crystal, case, method, remark, result
silicon (100)-(2×1) with a single fluorine on each dimer atom, "etch step (*Si)SiF3 + Br(g) → *Si• + SiBrF3(g) (Br• breaking the last Si-Si back bond; once the site has reacted with 2 F2), 1.18 nm² cell", HSE06-D3(BJ)//r2SCAN+rVV10 with a CCSD(T) cluster correction, this method missed its lab check on barriers; a barrierless path may exist; its electronic state is in doubt; semilocal DFT tends to lower or remove radicals' barriers; without the halogen atom's spin-orbit coupling, apparent activation barrier relative to the separated reactants 0.54 eV
Ga2O3 in the amorphous phase, "random atom, defect-free", LAK ΔSCF on r2SCAN geometries, not checked against measurements; a learned potential made the glass, "average Ga 2p binding energy shift of 16 sites with respect to the Ga average in the defect-free film 0.02 eV; Ga 2p core-level shift (CLS) from the mean Ga 2p BE of the defect-free film, minimum across 16 sites -0.30 eV; highest Ga 2p core-level shift among 16 sites, relative to the mean Ga 2p binding energy of the defect-free film 0.39 eV; 1σ spread of the Ga 2p core-level binding-energy shift over 16 sites 0.19 eV; average Ga 2p chemical shift for gallium bonded to 4 O (8 sites, relative to the mean gallium binding energy in the defect-free film) 0.16 eV; average Ga 2p chemical shift for gallium bonded to 5 O (7 sites, relative to the mean gallium binding energy in the defect-free film) -0.11 eV"